Calculated properties

Task: estimate the r²SCAN+rVV10 result for Lu2CBr2 in R-3m.
Answer: magnetic moment 0.0 μB/atom

Q: What does PBE give for a (11-20)-oriented ThRh2 surface in P63/mmc, No. 194?
A: The surface energy is 1.3 J/m2.

Q: What does r2SCAN give for a (001)-oriented SrRu2Si2 surface in I4/mmm, No. 139?
A: The surface energy is 1.1 J/m2.

Q: What does r2SCAN give for V6Au6Al2C3 in P-3m1, No. 164?
A: The theoretical band gap is 0.0 eV.

Task: estimate the r²SCAN+rVV10 result for the (0001) surface of La2NiI in P63/mmc (no spin).
Answer: work function 3.7 eV

Task: estimate the r²SCAN+U result for NaMoO2 in P-1, No. 2.
Answer: volume 11 Å³/atom

Task: estimate the r2SCAN result for YSnSbO6 in P312, No. 149.
Answer: volume 13 Å³/atom

Task: estimate the r²SCAN+D4 result for Cu2IBr in P4/nmm, No. 129.
Answer: magnetic moment 0.0 μB/atom

Task: estimate the r2SCAN result for a (0001)-oriented Li2Sr3Rh7 surface in R-3m, No. 166 (another cut).
Answer: surface energy 1.1 J/m2

Q: What does learned potential, on a structure that it relaxed and DFT didn't give for the (101) surface of LaIrZnSnGe in P4/nmm?
A: The adsorption energy of C by a learned potential, which relaxed the structure is 3.25 eV, the adsorption energy of CH3 by a learned potential, which relaxed the structure is 0.63 eV and the adsorption energy of C less that of CH3 by a learned potential, which relaxed the structure is 2.62 eV.

Task: estimate the r2SCAN result for hexagonal dilithium peroxide.
Answer: density 2.38 g/cm³ and energy above competing phases -38 meV/atom
Measurements on it find a density of 2.31 g/cm³.

Q: What does r2SCAN give for BaCo2GeSi in I4mm, No. 107?
A: The volume is 19 Å³/atom.

Q: What does r²SCAN+rVV10 give for a (101)-oriented Zr11Te8 surface in P2/m, No. 10?
A: The surface energy is 0.4 J/m2.

Task: estimate the r2SCAN result for RbHo3Al10C10 in P21/m, No. 11.
Answer: density 5.11 g/cm³ and energy above competing phases 45 meV/atom

Q: What does PBE give for SrY4In5 in P4/mmm, No. 123?
A: The magnetic moment is 0.0 μB/atom.

Task: estimate the PET-MAD, on a structure that it relaxed and DFT didn't result for a (110)-oriented B2 HfOs surface.
Answer: adsorption energy of N by a learned potential, which relaxed the structure -1.47 eV